When Al3In5Ga2As4Sb6 (Pm, no. 6) is calculated with DFT (PBE) (remark: doubtful: it includes the strain energy of another functional's geometry), the energy of mixing from In4GaAs2Sb3 and Al4GaAs2Sb3 in the Cm structure is 7.490 meV/atom.
We ran DFT (r2SCAN) on Al2In2GaAs2Sb3 (Pm, no. 6) and found that its energy of mixing from In4GaAs2Sb3 and Al4GaAs2Sb3 in the Cm structure is 5.560 meV/atom.